First-principles data

Q: What does DD-RSH-CAM give for the Ar interstitial in ordered Hf0.5Zr0.5O2 in Cmmm, orthorhombic (remark: this charge state isn't settled)?
A: The distance from the Ar atom to its nearest neighbour, O (charge 0) is 2.42 Å and the distance from the Ar atom to its nearest neighbour, O (charge -2) is 2.40 Å.